Task: estimate the PBE result for rhombohedral In3Ga4As3Sb4 (space group R3m) (+3% [0001] uniaxial strain).
Answer: mean transverse strain -0.563 %

Task: estimate the LDA (VWN) result for rhombohedral InGaSe2 (space group R3m) (remark: doubtful: the gap is so narrow that the bands may be crossed or inverted).
Answer: calculated smallest direct gap 0.130 eV

Task: estimate the r2SCAN result for MoFe2Al (space group Fm-3m) (remark: not the ground state; doubtful: the cell isn't fully relaxed).
Answer: largest spin moment on one atom 1.704 μB

Q: What does PBE give for rhombohedral LuGa2AlO6 (space group R3) (R3 ordered phase, 54% dissimilar pairs)?
A: The energy relative to the R3 order with 46% unlike pairs is -1.229 meV/atom.

Task: estimate the PBEsol result for orthorhombic CdHg2S3 (space group Imm2).
Answer: bulk modulus 61 GPa

Task: estimate the rev-vdW-DF2 result for tetragonal Mg2CdSnO4 (space group P4mm).
Answer: mean electron mass 0.22 electron masses

Q: What does MACE-MPA-0 (machine-learned potential) give for cubic Cu2AgSn (space group Fm-3m) (+2.25% (001) biaxial strain, out-of-plane dimension fixed)?
A: The energy relative to the unstrained cell is 8.936 meV/atom and the mean in-plane stress, positive in tension is 3.741 GPa.

Q: What does LDA give for cubic DyY (space group Pm-3m) (remark: not the ground state)?
A: The density is 7.146 g/cm³, the mean distance to the nearest neighbour is 3.360 Å, the lattice constant a is 3.880 Å and the shortest distance from Y to another atom is 3.360 Å.

Q: What does LDA give for hcp zirconium?
A: The lowest optical phonon at the zone centre (negative if imaginary) is 49.19 cm⁻¹.

Task: estimate the PBEsol result for Mo3TlTe3 (space group P63/m) (-0.8% uniaxial strain along [0001]).
Answer: energy relative to the unstrained cell 0.950 meV/atom and uniaxial stress, positive in tension -1.476 GPa

Q: What does r2SCAN give for orthorhombic TiMo (space group Cmmm) (-0.8% [010] uniaxial strain)?
A: The density of states within about 0.2 eV of the Fermi level is 1.171 states/eV per atom and the mean Fermi velocity is 4.472 10⁵ m/s.

Task: estimate the BLYP result for a free-standing 2D crystal of WAsBr (in-plane εxx = εyy = +2%).
Answer: lowest optical phonon at the zone centre (negative if imaginary) 118.1 cm⁻¹

Task: estimate the PBE result for trigonal ZrMoN2 (space group P-3m1) (+1% isotropic strain within the (11-20) plane).
Answer: volume 11.3 Å³ per atom

Task: estimate the PBEsol result for tetragonal Hf2Au (space group I4/mmm).
Answer: energy of formation -0.46 eV per atom

Task: estimate the HSE06@PBE result for tetragonal BaAl2HfO6 (space group P4/mmm) (under 6 GPa pressure).
Answer: calculated band gap 3.83 eV

Q: What does PBE+D3(BJ) give for orthorhombic Sn2S3Se (space group Pmc21) (+2.4% [010] uniaxial strain, lateral dimensions fixed)?
A: The calculated smallest direct gap is 0.902 eV.